Q: What does rev-vdW-DF2 give for NiCl* -> Ni* + Cl* on NiAl(110) terminated by both Al and Ni?
A: The Ni-Cl distance in the transition state (breaking bond) is 3.06 Å, the magnitude of the transition state's imaginary frequency (rigid slab) is 60 cm-1, the net Bader charge on the adsorbate in the transition state is -1.30 e and the zero-point correction to the forward barrier is -0.01 eV.

Q: What does rev-vdW-DF2 give for NiCl2(a) → NiCl(a) + Cl(a) on NiSi(111)-Ni/Si (remark: it probably has a faster way to split)?
A: The Ni-Cl distance in the transition state (breaking bond) is 2.62 Å, the magnitude of the transition state's imaginary frequency (rigid slab) is 116 cm-1, the net Bader charge on the adsorbate in the transition state is -1.14 e and the zero-point correction to the forward barrier is -0.01 eV.